InAl3Sb4 [P3m1] (+1% biaxial strain in the (11-20) plane) was studied in GGA-PBEsol, where its volume equals 30.8 Å³ per atom.

InAlPSb [Pmm2] was studied in GGA-PBEsol, where its calculated smallest direct gap equals 0.263 eV.